Computed values

* the reaction CH3C* → CH2C* + H* on Ni-terminated δ-Ni2Si(100) (axes b < a < c): rev-vdW-DF2 (remark: not checked against measurements) reaction energy with each species adsorbed separately 0.06 eV